crystal  symmetry  system  functional  remark  result
ScWCr4  No. 216  point defect Mo_W, doped with 12.5% molybdenum  GGA-PBEsol  -  average DOS within approximately ±0.4 eV of the Fermi level 0.730 states/eV per atom
ordered CoNiGe0.5Si1.5  No. 6  point defect Si_Ge^0, pure-element reservoirs, 32-atom supercell  PET-OMat-S (machine-learned potential)  -  formation energy -0.5 eV
In7Al  Fm-3m  -  MS1  doubtful  average DOS within approximately ±0.4 eV of the Fermi level 0.553 states/eV per atom
Sc2Cu3Al  No. 194  point defect V_Al^0, simulation box of 36 atoms  r²SCAN  doubtful: the average over energy may be far from the value at the Fermi level itself, and can even change the other way  average DOS within approximately ±0.4 eV of the Fermi level 0.695 states/eV per atom
Y2Zr2N3  C2/m  (001) surface, 16.6 Å film  r²SCAN  -  work function 3.6 eV
Bi2InO4F  C2/m  -  DFT-LDA  -  calculated widest gap in the density of states around EF 2.275 eV; calculated HOMO-LUMO energy gap ΔEHL 2.275 eV
Ba2HfS2Se2  I4/mmm  (100) surface, 12.3 Å film  r2SCAN+rVV10  -  conduction band minimum below the vacuum level 3.6 eV
VPt3Se5Te3  No. 156  point defect S_Te (site 2 of 3), site fraction 1/9  PBEsol+DMFT  -  long-time d-shell moment in the paramagnet (maximum over sites) 1.834 Bohr magnetons; maximum instantaneous local moment of a d shell 2.435 Bohr magnetons